Formula & Symmetry & Method & Slope of ln(magnetic moment) vs. ln(volume) & Bulk modulus −V(∂P/∂V) [GPa] \\
\hline
Cu2F3 & Imm2 & DFT (r2SCAN) & 0.14 & 36.8 \\
monoclinic Mn$_{3}$P$_{4}$ & No. 12 & DFT (r2SCAN) & 1.94 & 86.9 \\